Calculated properties

Task: estimate the DFT-r2SCAN result for xenotime-type LuAsO4.
Answer: highest phonon frequency 952 cm-1, highest longitudinal phonon frequency at gamma 941 cm-1, mean phonon frequency 392 cm-1, Debye temperature of the mean phonon frequency 752 K, widest phonon gap 256 cm-1 and zero point energy 72.9 meV/atom

Task: estimate the r2SCAN+U result for triclinic La5Mo4O16 (P1).
Answer: highest phonon frequency 763 cm-1, mean phonon frequency 324 cm-1, Debye temperature of the mean phonon frequency 621 K, widest phonon gap 16 cm-1, zero point energy 60.2 meV/atom and isochoric specific heat at 298 K 0.372 J/(g K)

Q: What does r2SCAN+U give for Ca2CoReO6 (P21/c) (remark: may be too low, without LO-TO splitting)?
A: The highest phonon frequency is 786 cm-1.

Q: What does DFT-r2SCAN give for rocksalt CrN (Fm-3m)?
A: The highest phonon frequency is 690 cm-1, the mean phonon frequency is 405 cm-1, the Debye temperature of the mean phonon frequency is 776 K, the widest phonon gap is 0 cm-1, the zero point energy is 75.3 meV/atom and the isochoric specific heat at 298 K is 0.548 J/(g K).